First-principles data

We ran r2SCAN meta-GGA on the recoil ejection of GeCl from the surface of Si0.5Ge0.5(100)-(2×1), with one Cl on each dimer atom (kick 25° from the outward normal at a random open azimuth to the group GeCl as a whole, which has 2 Ge-Ge and 1 Ge-Si bonds to the surface and whose Ge lies 2.05 Å below the highest atom, 1.22 nm² cell at 0 K) and found that its mean length of its Ge-Ge bonds to the surface (before the kick) is 2.45 Å, its r(Ge–Si) of the bond to the substrate prior to the kick is 2.47 Å, its Ge-Cl bond length within the group (before the kick) is 2.17 Å and its summed Bader atomic charges of the moiety before the momentum kick is -0.11 e.